First-principles data

| Compound | Space group | Case | Theory | Valence-band DOS effective mass md* from HSE06 [m_0] |
|---|---|---|---|---|
| AgCd2InS4 | Cm | - | HSE06 with spin-orbit coupling where it matters, at 300 K | 1.97 |
| chalcopyrite CdSiAs2 | I-42d | - | HSE06 with spin-orbit coupling where it matters, at 300 K | 0.29 |
| AgZn2GaSe4 | I-42m | - | HSE06 with spin-orbit coupling where it matters, at 300 K | 0.80 |
| Mg2GaSbN4 | Pmn21 | - | HSE06 with spin-orbit coupling where it matters, at 300 K | 3.27 |
| Ba2PbUO6 | Fm-3m | - | HSE06 with spin-orbit coupling where it matters, at 300 K | 6.27 |
| chalcopyrite CuAlS2 | I-42d | - | HSE06 with spin-orbit coupling where it matters, at 300 K | 1.19 |
| Cu2CdGeTe3Se | Cm | - | HSE06 with spin-orbit coupling where it matters, at 300 K | 0.44 |
| Cd2PCl2 | P21/c | - | HSE06 with spin-orbit coupling where it matters, at 300 K | 1.19 |
| enargite-type Cu3PS4 | - | carriers: holes | HSE06 with spin-orbit coupling where it matters, at 300 K | 1.39 |
| AgCuAl2Te4 | I-4 | - | HSE06 with spin-orbit coupling where it matters, at 300 K | 0.58 |
| BaMg2P2 | P-3m1 | - | HSE06 with spin-orbit coupling where it matters, at 300 K | 1.04 |
| Ag2SnSe2S | Cmc21 | - | HSE06 with spin-orbit coupling where it matters, at 300 K | 2.16 |
| HgCd3S4 | P-43m | - | HSE06 with spin-orbit coupling where it matters, at 300 K | 1.71 |
| AgIn2SbTe2 | I-4m2 | - | HSE06 with spin-orbit coupling where it matters, at 300 K | 0.31 |
| AgZn2AlS4 | I-42m | - | HSE06 with spin-orbit coupling where it matters, at 300 K | 1.77 |
| BaIn2P2 | P21/m | - | HSE06 with spin-orbit coupling where it matters, at 300 K | 0.93 |